Calculated properties

Task: estimate the r²SCAN+rVV10 result for polar o-Hf0.5Zr0.5O2 with 6.25% of the cations replaced by Co and 3.12% of the O sites left vacant as compensation (unstressed, a single quasi-random Hf15Zr15Co2O62 supercell, uniform P reversal in which polar and spacer layers trade places).
Answer: mean displacement of the anion sublattice relative to the cation sublattice 0.497 Å and effective charge of an anion over its travel -1.97 e

Task: estimate the r²SCAN+rVV10 result for Pca2₁ ZrO2 with 6.25% Ti on the cation sites ((111) thin film, in-plane biaxial strain -2%, one Zr30Ti2O64 quasirandom supercell, homogeneous ferroelectric switching along the polar/spacer layer-exchange path).
Answer: mean displacement of the anion sublattice relative to the cation sublattice 0.610 Å and effective charge of an anion over its travel -1.98 e